DFT results

crystal & symmetry & method & formation energy referenced to the P21/c phases of K2SnI6 and Rb2SnI6 [meV/atom] \\
\hline
Sn2K3RbI12 & P1 & r2SCAN meta-GGA & 1.168 \\